MgTe (F-43m) by PET-OMAD-S (machine-learned potential) -> shear modulus (VRH average) 8.99 GPa, VRH-averaged elastic modulus E 25.11 GPa, C11 46.70 GPa, C12 37.41 GPa, C44 13.96 GPa, max. Γ phonon freq. (computed cell) 273.0 cm^-1
T-YNbO4, +2.4% biaxial strain in the (001) plane by r²SCAN -> calculated band gap E_g 4.28 eV; vs measured: unstrained YNbO4 (C2/c): optical gap 4.4 eV (luminescence excitation spectrum)
Ca5P8 (C2/m, #12) by r²SCAN -> V/N 22.5 Å³/atom
BaSr5SSe3Te2 (Cm, #8), -2.4% uniaxial strain along [100] by SevenNet-0 (machine-learned potential) -> energy difference ΔE with respect to the unstrained lattice 3.812 meV/atom, uniaxial tensile stress (negative in compression) -1.530 GPa
In4As3Sb (R3m, #160) by N12 -> V/N 29.7 Å³/atom
Ta2TiC3 (Immm, #71) by PBEsol -> total EPC strength λ 0.534, mean free path of electrons at 300 K 6.331 nm
orthorhombic ZrMo2O8, +2% uniaxial strain along [010], other dimensions held by PBEsol (remark: without LO-TO splitting) -> ω_max(Γ) 997 cm^-1
NaIrSe2 (P-3m1, #164) by r²SCAN -> E_f -0.76 eV/atom
ZnCdSn2O6 (R3) by HSE06 (remark: doubtful: it includes the strain energy of another functional's geometry) -> E_mix (ref. ZnSnO3 and CdSnO3, both R3c) 13.95 meV/atom
Na2Cd2F4BrCl (I4mm) by r²SCAN+D4 -> CBM effective mass 0.42 m₀
β-Al2TiO5 (Cmcm), -1.2% uniaxial strain along [010] by r²SCAN -> V/N 10.1 Å³/atom
Ca2LaRuO6 (P-1) by PBEsol (remark: not the ground state) -> wavenumber of the lowest-lying optical phonon at the Brillouin zone centre (negative if imaginary) 77.10 cm^-1
CaSc2PdPt (Cmcm, #63) by PBEsol (remark: without LO-TO splitting) -> ω_max(Γ) 304 cm^-1
Al2PAs (R3m, #160), +2.25% biaxial strain in the (0001) plane by r²SCAN -> out-of-plane strain normal to (0001) -1.060 %
RbAgSc2S4 (P-6m2, #187) by PBEsol (remark: without LO-TO splitting) -> ω_max(Γ) 361 cm^-1
CdZn3Se4 (R3m, #160), +2.4% biaxial strain in the (11-20) plane by Stillinger-Weber (force field) -> energy difference ΔE with respect to the unstrained lattice 9.620 meV/atom, direction-averaged in-plane stress σ_ip (positive for tension) 2.664 GPa
2H-MoTe2, +3.6% shear strain between [11-20] and [0001] by r²SCAN+rVV10 -> wavenumber of the lowest-lying optical phonon at the Brillouin zone centre (negative if imaginary) 20.54 cm^-1
YO2 (Immm, #71), on the lattice of LaO2 by SOGGA11-X -> calculated band gap E_g 6.69 eV
CdHg4SeTe4 (R3m, #160), +4.5% biaxial strain in the (11-20) plane by LDA -> V/N 33.8 Å³/atom
CoNiAg4 (P4/mmm, #123) by r²SCAN -> E_f 0.28 eV/atom
Mg4CuGa (I422, #97), +1.5% biaxial strain in the (100) plane by PBEsol -> calculated band gap E_g 0.00 eV
ZrVSe2Te2 (P2/m, #10), on the lattice of ZrHfSe2Te2 by HSE06 -> near-Fermi-level density of states (DOS, window half-width ≈ 0.2 eV) 0.328 states/eV per atom, spin polarisation in the vicinity of the Fermi level 44.08 %, largest local magnetic moment (spin contribution) 1.905 μ_B
Sn2TaSb3O12 (P1, #1) by HSE06 -> E_f -1.62 eV/atom
Li2In2STe3 (C2) by HSE06 -> calculated direct band gap 2.242 eV, harmonic mean of the directional hole effective masses 0.410 m₀
LaAg2InO4 (P-3m1) by rev-vdW-DF2 -> E_f -1.68 eV/atom
BaCaZn2Ag2 (P-3m1) by HSE06 (remark: without LO-TO splitting) -> ω_max(Γ) 175 cm^-1
AgCuCdSnSeS3 (P1, #1) by HSE06 -> V/N 23.9 Å³/atom
BaMgZn2Ga2 (P-3m1, #164) by PBEsol -> wavenumber of the lowest-lying optical phonon at the Brillouin zone centre (negative if imaginary) 62.43 cm^-1, phonon-limited basal-plane resistivity at 300 K 24.98 μΩ cm, phonon resistivity ρ_ph parallel to c at T = 300 K 43.70 μΩ cm, total EPC strength λ 0.521, mean free path of electrons at 300 K 6.096 nm
TiBiS2 (P-6m2, #187), +5.4% shear strain between [11-20] and [0001] by WC -> net magnetic moment μ 0.05 μB/atom
NiAl (P213, #198) by HSEsol -> wavenumber of the lowest-lying optical phonon at the Brillouin zone centre (negative if imaginary) 171.7 cm^-1
NbNiGe (P4/nmm) by TM -> V/N 14.1 Å³/atom
WMoSi2C4 (P3m1) by PBEsol -> E_f 0.19 eV/atom